DFT results

BaNi2Zn3Al6 (P6/mmm) was studied in PBEsol, where its electrical resistivity of a square nanowire 8 nm wide at room temperature equals 27.2 μΩ cm.
Within PBEsol, β-PdH is found to have an electrical resistivity of a square nanowire 8 nm wide at room temperature of 56.3 μΩ cm.
Within PBEsol, ZrRu3C (Pm-3m) is found to have an electrical resistivity of a square nanowire 8 nm wide at room temperature of 34.3 μΩ cm.
Within PBEsol, Sr2RhH6 (Fm-3m) is found to have an electrical resistivity of a square nanowire 8 nm wide at room temperature of 42.8 μΩ cm.